1. Mg2ZnAs2 in P3m1: r²SCAN (remark: signs depend on the cell's orientation) piezoelectric stress coefficient (e15) -0.72 C/m², piezoelectric stress coefficient (e22) -0.01 C/m², piezoelectric stress coefficient (e31) 0.45 C/m², piezoelectric stress coefficient (e33) -1.67 C/m²